Calculated properties

Formula & Symmetry & Case & Theory & Remark & Surface energy [J/m^2] \\
\hline
NiAu4 & I4/m & (110) surface, 13.4 Å film & DFT-LDA & doubtful: it includes the strain energy of another functional's geometry & 1.55 \\
Ca4AuAgN2 & Amm2 & (010) surface, 7.0 Å film & SevenNet-l3i5+D3(BJ) (machine-learned potential) & - & 1.15 \\